| Compound | System | Theory | Nearest-neighbor F–Hf distance [Å] | d(F–Hf) for the 2nd closest Hf atom [Å] | 3rd shortest F–Hf interatomic distance [Å] | Nearest-neighbor F–O distance [Å] | d(F–O) for the 2nd closest O atom [Å] |
|---|---|---|---|---|---|---|---|
| monoclinic HfO2 | fluorine substitutional on oxygen, O site with CN = 3, net defect charge -1 e | PBEsol | 2.15 | 2.17 | 2.27 | 2.47 | 2.53 |